DFT results

According to r²SCAN+rVV10, Ce3CuSi2 in Pnma, orthorhombic (remark: the magnetic order is undecided) has a magnetic moment of 0.26 μ_B/atom. At the DFT (r2SCAN) level, Li4ZnSi in P6/mmm, hexagonal shows an average volume per atom of 14.1 Å3/atom. At the DFT (r2SCAN) level, the (011) surface of Ta3GaC in Cmcm shows a γ_surf of 2.75 J m-2. At the DFT (r2SCAN) level, Co14Pt in P42/mnm shows a shear modulus of 55 GPa and a Young modulus of 152 GPa. According to DFT (r2SCAN), Co2CuGe2 in Pmma, orthorhombic has an elongation of the crystal's equilibrium form of 1.024, a flatness of the Wulff construction of 1.08, a fraction of the Wulff shape covered by the predominant {hkl} family of 33 %, a mean surface energy of the equilibrium morphology of 1.58 J m-2, a formation energy of a 5-nanometer particle of 0.097 eV atom⁻¹ and a sphericity Ψ of the equilibrium particle shape of 0.96. At the DFT (r2SCAN) level, monoclinic aluminum niobate in C2/m, monoclinic shows an energy of the self-trapped electron level below the conduction band edge of 1.19 eV, an energy gain on self-trapping of an excess electron of 0.38 eV and a Nb-site electron polaron level below the conduction band edge of 1.19 eV. According to hybrid DFT (HSE06), VI2Br in C2/m, monoclinic has a calculated lowest direct bandgap of 1.47 eV. At the hybrid DFT (HSE06) level, Y2O2(O2) in C2/m shows an ε∞ of 3.63, a lowest zone-center optical phonon frequency of 141 cm^-1 and a highest optical phonon frequency for q → 0 including the nonanalytic term of 989 cm^-1. At the DFT (r2SCAN) level, La3Mg3Ni2 in C2/m, monoclinic shows an E_form of -0.19 eV atom⁻¹. According to DFT (r2SCAN), a neutral C vacancy in TiV2C3 in C2/m has a vacancy-induced change in total magnetic moment of 0.00 μB. In the lab, Gd2Mo3O12 (phase not stated) shows a density of 4.6 g/cm³. At the r²SCAN+U level, Gd2Mo3O12 in C2/c shows a ρ of 5.63 g/cc and a formation energy ΔEcp relative to the most competing phases of -20 meV atom⁻¹. At the DFT (r2SCAN) level, fluorite-type nickel disilicide (rich: Si) shows a surface energy of the most stable facet and termination in the Si-rich limit of 1.13 J m-2 and a work function of the most stable termination of the lowest-energy surface in the Si-rich limit of 4.63 eV.